{"compound": "Na2Re2AsP", "space_group": "P4mm", "system": "neutral Re vacancy, under +3% of biaxial strain in the (001) plane, 24-atom cell", "method": "optB88-vdW", "electronic DOS in a window of about ±0.4 eV centered on the Fermi energy [states/eV per atom]": 0.541}
{"compound": "tetragonal CsO2", "system": "Rb incorporated on the Cs sublattice, on 1 of 8 sublattice sites", "method": "PBEsol", "remark": "doubtful", "electronic DOS in a window of about ±0.4 eV centered on the Fermi energy [states/eV per atom]": 1.273}
{"compound": "ZrTaIr2Si2", "space_group": "Pmn21", "system": "neutral Ir-on-Zr antisite, 24-atom cell", "method": "r2SCAN", "electronic DOS in a window of about ±0.4 eV centered on the Fermi energy [states/eV per atom]": 0.430}
{"compound": "anti-ThCr2Si2-type BiLa2O2", "system": "Lu incorporated on the La sublattice, 10% Lu-doped", "method": "PBEsol", "electronic DOS in a window of about ±0.4 eV centered on the Fermi energy [states/eV per atom]": 0.172}